We ran HSE06 on V_O + H near the interface of a-SiO2 on a-InGaZnO4 (2.2 Å into the a-InGaZnO4 from interface 1) (remark: one site in one model; the passivant doesn't stay bonded at the defect; not checked against measurements) and found that its binding energy of H relative to a free H atom (positive if bound), charge state +1 before and after binding is 3.58 eV.